Computed values

According to HSE06 hybrid DFT, V_O with added N near the a-HfO2/a-In3GaZn2O8 interface (a-In3GaZn2O8 side of interface 2, d = 0.5 Å) (remark: one site in one model; shallow levels aren't counted; includes a wider rearrangement of the stack) has a most stable defect charge state with the Fermi energy at the amorphous In3GaZn2O8 valence-band edge of 3 e and a q(EF = E_CBM), a-In3GaZn2O8 of -1 e.